When Cu3Pt4 (space group R3) (-1.5% strain along the [1-100] axis, no transverse cell relaxation) is calculated with PET-MAD-S 1.6 (machine-learned potential), the energy relative to the unstrained cell is 2.859 meV/atom and the uniaxial stress, positive in tension is -4.409 GPa.

We ran r²SCAN on SnCdSb2 (space group Fdd2) and found that its lattice constant a is 9.289 Å, its lattice constant b is 9.290 Å, its lattice constant c is 12.97 Å, its density is 5.631 g/cm³ and its mean distance to the nearest neighbour is 2.830 Å.

We ran r²SCAN on H8Ni3P2O12 (space group P21/c) and found that its formation energy is -1.51 eV/atom.

We ran HSE on FeCaSrBaO6 (space group P42/mmc) and found that its density of states within about 0.4 eV of the Fermi level is 0.241 states/eV per atom, its spin polarisation near the Fermi level is -99.38 % and its largest spin moment on one atom is 2.615 μB.

When OCl2 (space group I41/amd) is calculated with vdW-DF2, the calculated smallest direct gap is 0.580 eV.

We ran DD-r²SCANH on WSBr4 (space group P-1) (pressurized to 1 GPa) and found that its calculated smallest direct gap is 2.638 eV.

When Zn2CoFe5 (space group Pbam) is calculated with r²SCAN, the reflectance at 589 nm is 65.83 %, the refractive index at 589 nm is 2.441, the extinction coefficient at 589 nm is 4.091, the refractive index at 193 nm is 1.418 and the extinction coefficient at 193 nm is 1.806.

We ran HSE on TiTa2Sr3O9 (space group P-3m1) and found that its density of states within about 0.4 eV of the Fermi level is 0.194 states/eV per atom, its shear modulus (Hill average) is 97.81 GPa, its Young's modulus (Hill average) is 250.6 GPa, its elastic constant C11 is 313.7 GPa, its elastic constant C12 is 119.5 GPa and its elastic constant C13 is 138.7 GPa.

We ran HSE06+D3 on C14H12N2O4 (space group P-1) (ε_biax = -1.6% in the (001) plane) and found that its energy relative to the unstrained cell is 0.341 meV/atom and its mean in-plane stress, positive in tension is -0.248 GPa.

We ran HSE on ZnCoSr2O2S2 (space group P3m1) and found that its density is 4.271 g/cm³, its mean distance to the nearest neighbour is 2.143 Å, its lattice constant a is 3.921 Å, its lattice constant c is 11.55 Å and its mean distance from the S site to its 3 nearest neighbours is 2.414 Å.

We ran MACE-MPA-0 (machine-learned potential) on In2Ag6Cu3 (space group C2/m) and found that its volume is 17.1 Å³/atom.

We ran GGA-PBEsol on Zn4Ni2ScY5 (space group C2/m) and found that its density of states within about 0.4 eV of the Fermi level is 0.707 states/eV per atom.